Relaxed structures from a DFT study of Au on Ga's site at the As core of the Frank partial of vacancy type in GaAs (F-43m)

They can include metastable forms and reference structures, such as a clean host or a free molecule. Learned potentials proposed many of the starting structures, and made any amorphous part.

The defect in the dipole's cell (As308AuGa307), relaxed in r2SCAN:
616
Lattice="21.3215 -21.2769 -1.8854 20.0624 21.2769 1.9412 0 0 16.0337" pbc="T T T"
Ga 26.293 -11.043 0.035
As 26.294 -8.585 0.032
Ga 21.701 -7.752 0.046
Ga 28.544 -7.623 0.013
As 33.073 -7.461 0.033
Ga 7.882 -6.617 0.041
As 21.706 -5.307 0.038
As 28.515 -5.213 0.02
Ga 24.007 -4.544 0.032
Ga 17.189 -4.32 0.045
As 7.949 -4.14 0.027
Ga 30.556 -3.883 0.035
Ga 10.316 -3.547 -0.044
Ga 3.359 -2.954 0.032
As 24.096 -2.109 0.024
As 17.225 -1.903 0.045
Ga 29.54 -1.701 0.035
Ga 19.537 -1.169 0.042
Ga 26.359 -1.226 0.016
As 3.504 -0.469 0.047
As 19.109 -18.342 0.093
Ga 21.498 -17.579 0.098
As 21.587 -15.116 0.076
Ga 23.945 -14.338 0.068
Ga 16.946 -14.102 0.077
As 23.973 -11.875 0.053
As 17.002 -11.637 0.068
Ga 19.347 -10.948 0.063
Ga 12.429 -10.403 0.075
As 19.379 -8.497 0.054
As 12.445 -7.947 0.085
Ga 14.813 -7.387 0.055
Ga 35.275 -6.262 0.054
As 14.845 -4.955 0.051
As 35.281 -3.735 0.051
Ga 37.639 -2.85 0.057
Ga 12.829 -0.438 0.069
As 37.709 -0.354 0.051
As 12.116 1.704 1.284
As 15.971 1.374 1.83
Ga 9.532 7.508 1.778
Ga 18.326 2.107 1.935
As 14.087 7.664 1.945
As 9.556 9.984 1.871
Ga 11.689 11.324 1.913
Ga 27.475 -14.292 2.048
As 27.483 -11.793 2.046
Ga 29.709 -10.655 2.015
As 22.843 -8.587 2.048
As 29.773 -8.185 2.03
Ga 25.154 -7.769 2.038
Ga 31.897 -6.793 2.042
As 25.152 -5.317 2.033
As 18.292 -5.181 2.048
Ga 20.606 -4.449 2.043
Ga 27.412 -4.392 2.022
As 31.892 -4.28 2.038
Ga 13.72 -4.084 2.042
As 4.512 -3.832 2.033
Ga 6.903 -3.162 2.031
Ga 34.055 -2.936 2.048
As 20.677 -2.012 2.034
As 27.725 -1.959 2.023
Ga 22.984 -1.248 2.029
Ga 16.047 -1.04 2.019
As 7.183 -0.65 2.025
As 34.062 -0.306 2.041
Ga 4.822 0.317 2.026
Ga 31.868 0.992 2.028
As 22.965 1.18 2.022
Ga 25.276 1.953 2.021
As 4.979 2.818 2.021
As 32.155 3.475 2.02
Ga 7.383 3.616 2.038
Ga 34.54 4.03 2.024
As 25.295 4.36 2.017
As 18.523 4.529 2.04
Ga 27.641 4.926 2.016
Ga 20.816 5.299 2.022
As 7.379 6.179 1.951
As 34.651 6.517 2.013
As 27.722 7.36 2.003
As 20.84 7.741 1.993
Ga 30.101 7.864 2.007
Ga 23.156 8.482 1.995
Ga 16.334 8.588 1.971
As 30.123 10.321 1.998
As 23.192 10.928 1.983
As 16.308 11.03 1.957
Ga 25.533 11.614 1.989
Ga 18.614 11.869 1.967
As 25.577 14.065 1.978
As 18.639 14.325 1.958
Ga 20.98 15.107 1.967
As 21.049 17.567 1.961
As 22.686 -18.406 2.108
Ga 17.94 -17.491 2.096
As 25.13 -15.147 2.075
As 18.065 -15.012 2.081
Ga 20.426 -14.278 2.08
As 20.482 -11.814 2.066
As 13.547 -11.336 2.068
Ga 22.818 -11.045 2.058
Ga 15.899 -10.718 2.07
As 15.924 -8.267 2.066
As 8.961 -7.562 2.052
Ga 18.269 -7.619 2.057
Ga 11.309 -6.956 2.056
As 11.32 -4.469 2.058
As 13.688 -1.676 2.055
Ga 38.952 0.455 2.054
Ga 13.987 5.271 2.142
As 11.569 4.752 2.65
As 12.671 1.527 3.635
As 10.845 6.906 3.735
Ga 12.891 8.29 3.931
As 12.891 10.72 3.934
As 15.149 14.254 3.947
As 26.288 -8.583 4.045
As 12.448 -7.933 4.037
Ga 28.525 -7.595 4.026
As 33.076 -7.468 4.05
As 21.711 -5.309 4.043
As 28.504 -5.194 4.031
Ga 24.013 -4.545 4.038
Ga 17.176 -4.299 4.036
Ga 30.555 -3.881 4.037
Ga 3.359 -2.957 4.03
As 24.098 -2.111 4.034
As 17.23 -1.868 4.01
Ga 29.539 -1.7 4.017
Ga 26.363 -1.233 4.036
Ga 19.543 -1.15 4.019
As 3.507 -0.473 4.006
Ga 1.167 0.398 4
As 30.527 0.499 4.036
Ga 35.356 0.516 4.038
As 26.388 1.148 4.029
As 19.444 1.281 3.986
Ga 21.777 2.023 3.99
Ga 15.019 2.151 3.951
As 35.618 3.047 4.033
Ga 3.756 3.654 4.007
As 28.733 4.117 4.038
As 21.902 4.454 4.03
Ga 31.121 4.478 4.036
Ga 24.213 5.19 4.036
Ga 17.424 5.351 4.047
As 31.209 6.937 4.016
Ga 33.574 7.481 4.019
As 24.267 7.621 3.999
As 17.437 7.784 3.993
Ga 26.608 8.275 3.986
Ga 19.734 8.588 3.999
As 26.642 10.711 3.986
As 19.75 11.037 3.977
Ga 29.016 11.253 3.998
Ga 15.132 11.777 3.959
Ga 22.077 11.799 3.984
As 22.124 14.256 3.973
Ga 24.478 14.972 3.983
Ga 17.468 15.132 3.959
As 17.505 17.601 3.95
Ga 19.875 18.401 3.96
As 19.972 20.879 3.952
As 19.111 -18.343 4.105
Ga 21.501 -17.582 4.113
As 21.587 -15.119 4.088
Ga 23.945 -14.342 4.082
Ga 16.945 -14.108 4.082
As 23.968 -11.877 4.065
As 17.003 -11.643 4.071
Ga 26.284 -11.043 4.051
Ga 19.348 -10.95 4.069
Ga 12.436 -10.389 4.056
As 19.382 -8.499 4.057
Ga 21.705 -7.754 4.052
Ga 14.812 -7.362 4.068
Ga 7.856 -6.641 4.058
Ga 35.276 -6.262 4.062
As 14.831 -4.92 4.065
As 7.894 -4.17 4.062
As 35.281 -3.734 4.051
Ga 37.639 -2.848 4.065
Ga 12.695 -0.821 4.149
As 37.708 -0.352 4.056
As 8.525 2.615 4.087
As 15.151 4.532 4.115
Ga 10.262 -3.657 4.171
Ga 8.245 0.104 4.156
Ga 10.951 3.158 4.399
As 10.338 -1.245 4.815
Ga 28.601 1.827 4.791
Ga 9.563 7.332 5.845
As 7.352 6.15 5.928
As 9.6 9.876 5.865
Ga 11.687 11.31 5.942
As 27.492 -11.803 6.05
Ga 29.717 -10.662 5.981
As 29.775 -8.187 6.015
Ga 25.153 -7.763 6.049
Ga 31.892 -6.78 6.045
As 25.152 -5.312 6.044
As 18.283 -5.179 6.039
Ga 20.598 -4.452 6.04
Ga 27.413 -4.386 6.04
As 31.888 -4.267 6.045
As 4.47 -3.849 6.045
As 20.651 -2.015 6.031
As 27.743 -1.956 6.036
Ga 22.962 -1.253 6.03
Ga 16.203 -1.025 6.048
Ga 4.667 0.338 6.041
Ga 31.924 0.873 6.039
As 22.896 1.174 5.996
Ga 25.187 1.912 6.006
Ga 18.378 2.113 6.038
As 4.947 2.822 6.021
As 32.151 3.412 6.028
Ga 34.525 4.021 6.034
As 25.336 4.34 6.02
Ga 27.667 5.059 6.02
Ga 20.802 5.295 6.038
As 34.649 6.509 6.025
As 13.998 7.545 5.96
As 27.708 7.457 6.01
As 20.856 7.737 5.999
Ga 30.104 7.884 6.013
Ga 16.256 8.526 5.99
Ga 23.168 8.481 6.002
As 30.132 10.338 6.005
As 23.188 10.922 5.99
As 16.286 10.988 5.968
Ga 25.532 11.584 5.997
Ga 18.595 11.849 5.977
As 25.561 14.037 5.991
As 18.63 14.311 5.966
Ga 20.973 15.099 5.973
As 21.047 17.562 5.964
As 22.696 -18.404 6.126
Ga 17.937 -17.49 6.104
As 25.141 -15.147 6.09
As 18.062 -15.01 6.09
Ga 20.423 -14.276 6.089
Ga 27.497 -14.31 6.071
As 20.48 -11.813 6.074
As 13.536 -11.316 6.074
Ga 22.816 -11.042 6.068
Ga 15.897 -10.729 6.071
As 22.843 -8.583 6.057
As 15.923 -8.283 6.06
As 8.972 -7.576 6.06
Ga 18.265 -7.619 6.055
Ga 11.358 -7.098 6.073
As 11.41 -4.671 6.078
Ga 13.749 -4.03 6.089
Ga 6.837 -3.171 6.067
Ga 34.069 -2.948 6.056
As 13.863 -1.592 6.135
As 6.925 -0.638 6.094
As 34.12 -0.334 6.05
Ga 38.96 0.453 6.062
As 16.049 1.378 6.058
Ga 7.361 3.606 6.059
As 18.501 4.539 6.068
Ga 13.897 5.104 6.116
As 12.094 3.488 6.49
As 10.383 -1.2 7.34
Ga 28.59 1.828 7.264
As 10.714 6.867 7.909
Ga 28.542 -7.617 8.036
As 21.704 -5.303 8.048
As 28.513 -5.208 8.04
Ga 24.006 -4.54 8.044
As 7.916 -4.174 8.05
Ga 10.28 -3.628 7.982
As 24.095 -2.105 8.033
Ga 26.359 -1.225 8.027
Ga 8.339 0.199 7.975
Ga 1.162 0.4 8.042
As 30.516 0.504 8.035
As 26.366 1.156 8.008
As 19.568 1.259 8.007
Ga 21.862 2.017 8.027
As 35.617 3.045 8.039
Ga 3.775 3.654 8.028
As 28.729 4.121 8.009
As 21.923 4.451 8.031
Ga 31.119 4.479 8.016
Ga 24.225 5.191 8.008
As 31.208 6.938 8.016
Ga 33.569 7.494 8.022
As 24.27 7.621 8.011
As 17.451 7.785 7.988
Ga 12.84 8.209 7.964
Ga 26.609 8.272 8.032
Ga 19.745 8.587 7.994
As 12.879 10.669 7.952
As 26.638 10.705 8.012
As 19.751 11.035 7.983
Ga 29.01 11.246 8.009
Ga 15.115 11.763 7.965
Ga 22.075 11.794 7.991
As 15.144 14.248 7.956
As 22.112 14.249 7.982
Ga 24.462 14.958 7.989
Ga 17.466 15.131 7.966
As 17.507 17.603 7.958
Ga 19.881 18.405 7.967
As 19.996 20.883 7.961
As 19.107 -18.341 8.112
Ga 21.495 -17.578 8.119
As 21.586 -15.115 8.095
Ga 23.943 -14.336 8.089
Ga 16.946 -14.102 8.092
As 23.971 -11.873 8.071
As 17.002 -11.636 8.08
Ga 26.29 -11.039 8.056
Ga 19.347 -10.946 8.074
Ga 12.429 -10.408 8.092
As 26.293 -8.581 8.052
As 19.378 -8.495 8.061
As 12.447 -7.955 8.101
Ga 21.7 -7.75 8.058
Ga 14.817 -7.403 8.065
As 33.071 -7.449 8.056
Ga 7.866 -6.643 8.06
Ga 35.275 -6.256 8.072
As 14.854 -4.975 8.06
Ga 17.195 -4.33 8.054
Ga 30.555 -3.88 8.051
As 35.281 -3.731 8.068
Ga 3.356 -2.954 8.052
Ga 37.64 -2.848 8.074
As 17.249 -1.911 8.062
Ga 29.538 -1.699 8.053
Ga 19.561 -1.171 8.055
Ga 12.709 -0.617 8.094
As 3.498 -0.469 8.068
As 37.71 -0.352 8.068
Ga 35.357 0.514 8.062
As 8.593 2.82 8.078
As 15.114 4.527 8.145
Ga 17.391 5.354 8.084
Ga 14.95 2.121 8.17
Ga 10.72 4.372 8.278
As 12.605 1.718 8.851
Ga 9.475 7.576 9.853
As 9.537 10.033 9.917
Ga 11.688 11.341 9.944
As 25.147 -5.312 10.049
Ga 27.407 -4.385 10.04
As 27.72 -1.953 10.04
Ga 22.994 -1.247 10.046
As 7.175 -0.651 10.048
Ga 4.817 0.319 10.047
Ga 31.865 0.994 10.044
As 22.975 1.181 10.042
As 16.273 1.307 10.022
Ga 25.284 1.952 10.036
Ga 18.532 2.094 10.036
As 32.153 3.476 10.036
Ga 34.539 4.031 10.04
As 25.295 4.359 10.035
Ga 27.641 4.925 10.034
Ga 20.834 5.306 10.036
As 7.367 6.185 9.981
As 34.65 6.518 10.029
As 27.722 7.359 10.021
As 14.105 7.658 9.96
As 20.85 7.745 10.009
Ga 30.101 7.862 10.024
Ga 23.163 8.482 10.012
Ga 16.348 8.591 9.989
As 30.123 10.318 10.015
As 23.189 10.925 9.999
As 16.312 11.032 9.973
Ga 25.528 11.604 10.005
Ga 18.617 11.871 9.984
As 25.564 14.052 9.995
As 18.639 14.326 9.974
Ga 20.98 15.107 9.985
As 21.047 17.567 9.978
As 22.687 -18.405 10.127
Ga 17.937 -17.489 10.113
As 25.125 -15.147 10.097
As 18.062 -15.01 10.098
Ga 20.424 -14.275 10.097
Ga 27.468 -14.289 10.076
As 20.478 -11.811 10.081
As 27.478 -11.788 10.069
As 13.547 -11.338 10.087
Ga 22.814 -11.041 10.074
Ga 15.9 -10.723 10.086
Ga 29.694 -10.631 10.06
As 22.839 -8.583 10.063
As 15.926 -8.275 10.081
As 29.766 -8.166 10.06
Ga 25.15 -7.764 10.055
As 8.96 -7.57 10.07
Ga 18.271 -7.626 10.069
Ga 11.311 -6.971 10.076
Ga 31.894 -6.783 10.066
As 18.298 -5.191 10.059
As 11.329 -4.489 10.079
Ga 20.609 -4.452 10.058
As 31.888 -4.272 10.058
Ga 13.74 -4.133 10.063
As 4.509 -3.833 10.052
Ga 6.899 -3.167 10.054
Ga 34.055 -2.933 10.066
As 20.689 -2.015 10.052
As 13.72 -1.741 10.063
Ga 16.093 -1.085 10.055
As 34.06 -0.304 10.057
Ga 38.951 0.456 10.072
As 4.988 2.82 10.051
Ga 7.406 3.606 10.076
As 18.55 4.524 10.053
Ga 14.004 5.267 10.183
As 11.592 4.741 10.688
As 12.819 1.448 11.363
As 10.852 6.892 11.734
Ga 12.906 8.287 11.936
Ga 3.36 -2.956 12.05
As 17.257 -1.921 12.035
Ga 29.536 -1.696 12.035
Ga 19.56 -1.163 12.045
As 3.508 -0.473 12.026
Ga 1.167 0.398 12.019
Ga 21.841 2.019 12.049
Ga 15.112 2.082 11.988
As 35.616 3.048 12.049
Ga 3.759 3.652 12.028
As 31.209 6.936 12.034
Ga 33.573 7.48 12.036
As 24.27 7.622 12.018
As 17.45 7.784 12.007
Ga 26.609 8.275 12.004
Ga 19.744 8.591 12.015
As 12.895 10.719 11.953
As 26.641 10.709 12.003
As 19.754 11.039 11.994
Ga 29.015 11.248 12.016
Ga 15.135 11.78 11.974
Ga 22.079 11.8 12.001
As 15.15 14.256 11.964
As 22.123 14.257 11.991
Ga 24.477 14.97 12.001
Ga 17.469 15.134 11.976
As 17.505 17.602 11.968
Ga 19.874 18.402 11.978
As 19.971 20.879 11.972
As 19.109 -18.342 12.121
Ga 21.498 -17.582 12.129
As 21.583 -15.118 12.105
Ga 23.94 -14.34 12.1
Ga 16.944 -14.107 12.101
As 23.962 -11.875 12.083
As 17.001 -11.642 12.091
Ga 26.277 -11.039 12.071
Ga 19.347 -10.949 12.087
Ga 12.435 -10.392 12.076
As 26.282 -8.579 12.063
As 19.38 -8.499 12.077
As 12.449 -7.938 12.06
Ga 21.702 -7.753 12.07
Ga 28.516 -7.584 12.052
As 33.077 -7.468 12.066
Ga 14.816 -7.382 12.09
Ga 7.86 -6.637 12.074
Ga 35.277 -6.262 12.079
As 21.709 -5.308 12.064
As 28.497 -5.185 12.052
As 14.845 -4.949 12.089
Ga 24.01 -4.543 12.057
Ga 17.192 -4.336 12.064
As 7.906 -4.165 12.079
Ga 30.551 -3.877 12.057
As 35.28 -3.734 12.068
Ga 37.639 -2.848 12.082
As 24.097 -2.109 12.057
Ga 26.362 -1.229 12.057
Ga 12.728 -0.828 12.128
As 37.707 -0.352 12.073
As 30.527 0.501 12.054
Ga 35.355 0.517 12.054
As 26.387 1.151 12.053
As 19.54 1.268 12.082
As 8.621 2.604 12.111
As 28.731 4.117 12.057
As 15.207 4.484 12.113
As 21.908 4.454 12.052
Ga 31.12 4.478 12.053
Ga 24.215 5.191 12.057
Ga 17.455 5.35 12.059
Ga 10.275 -3.646 12.184
Ga 8.263 0.107 12.168
Ga 11.149 2.954 12.341
As 10.363 -1.227 12.801
Ga 28.602 1.827 12.813
As 7.364 6.148 13.94
Ga 9.591 7.307 13.88
As 9.611 9.86 13.876
Ga 29.723 -10.674 13.991
As 29.777 -8.195 14.027
Ga 16.207 -1.034 14.035
Ga 25.205 1.912 14.047
As 4.971 2.821 14.029
As 32.151 3.412 14.046
As 25.337 4.341 14.042
Ga 27.667 5.061 14.04
As 34.648 6.509 14.043
As 27.708 7.458 14.029
As 14.024 7.556 13.963
As 20.855 7.736 14.018
Ga 30.104 7.883 14.032
Ga 16.273 8.54 14
Ga 23.167 8.482 14.021
As 30.131 10.336 14.024
As 23.189 10.923 14.008
As 16.293 10.997 13.982
Ga 11.69 11.31 13.958
Ga 25.533 11.586 14.014
Ga 18.601 11.853 13.994
As 25.564 14.039 14.008
As 18.633 14.314 13.983
Ga 20.975 15.101 13.992
As 21.048 17.563 13.982
As 22.699 -18.405 14.136
Ga 17.936 -17.49 14.121
As 25.143 -15.148 14.102
As 18.061 -15.01 14.108
Ga 20.421 -14.276 14.106
Ga 27.501 -14.315 14.082
As 20.478 -11.812 14.093
As 27.493 -11.807 14.061
As 13.536 -11.316 14.093
Ga 22.813 -11.041 14.086
Ga 15.897 -10.729 14.095
As 22.84 -8.583 14.076
As 15.923 -8.285 14.089
Ga 25.149 -7.762 14.068
As 8.974 -7.572 14.076
Ga 18.267 -7.627 14.082
Ga 11.357 -7.086 14.092
Ga 31.892 -6.782 14.06
As 25.15 -5.311 14.063
As 18.288 -5.192 14.074
As 11.413 -4.658 14.097
Ga 20.6 -4.457 14.067
Ga 27.409 -4.382 14.062
As 31.888 -4.268 14.062
Ga 13.753 -4.031 14.095
As 4.477 -3.847 14.061
Ga 6.845 -3.162 14.081
Ga 34.069 -2.95 14.073
As 20.652 -2.022 14.064
As 27.742 -1.952 14.059
As 13.871 -1.598 14.133
Ga 22.963 -1.257 14.058
As 6.941 -0.637 14.107
As 34.122 -0.335 14.067
Ga 4.682 0.337 14.055
Ga 38.96 0.454 14.079
Ga 31.927 0.873 14.056
As 22.922 1.17 14.054
As 16.023 1.356 14.112
Ga 18.344 2.114 14.068
Ga 7.399 3.606 14.054
Ga 34.524 4.021 14.052
As 18.495 4.541 14.099
Ga 20.796 5.293 14.058
Ga 14.091 5.13 14.165
As 12.329 3.399 14.509
As 10.471 -1.099 15.327
Ga 28.601 1.828 15.287
Au 14.256 1.922 15.936
As 10.789 6.715 15.878
Ga 8.37 0.192 15.984
As 26.383 1.154 16.041
As 19.529 1.263 16.034
Ga 3.78 3.653 16.031
As 28.731 4.122 16.027
Ga 31.121 4.479 16.034
Ga 24.219 5.191 16.028
As 31.209 6.938 16.035
Ga 33.569 7.494 16.041
As 24.267 7.621 16.03
As 17.44 7.784 16.005
Ga 12.833 8.18 15.964
Ga 26.607 8.274 16.05
Ga 19.736 8.584 16.012
As 12.883 10.65 15.959
As 26.639 10.707 16.029
As 19.751 11.033 16.001
Ga 29.01 11.249 16.027
Ga 15.113 11.757 15.98
Ga 22.075 11.795 16.009
As 15.144 14.244 15.972
As 22.115 14.25 15.999
Ga 24.465 14.961 16.006
Ga 17.465 15.13 15.983
As 17.506 17.602 15.975
Ga 19.881 18.404 15.985
As 19.996 20.882 15.978
Ga 1.166 0.399 16.056
As 30.524 0.5 16.053
Ga 35.357 0.514 16.079
Ga 21.832 2.019 16.058
As 8.587 2.797 16.085
As 35.617 3.045 16.056
As 21.914 4.451 16.052
Ga 17.353 5.351 16.112
As 15.125 4.411 16.22
Ga 10.817 4.097 16.349
